Simulation summary

GGA-PBEsol run on AcLaS4 [Cm], (010) surface, 5.2 Å film finished: ionization energy = 5.03 eV
HSE06 hybrid DFT run on vacancy-ordered double perovskite Rb2ZrCl6, (111) surface, 5.8 Å film finished: ionization energy = 7.92 eV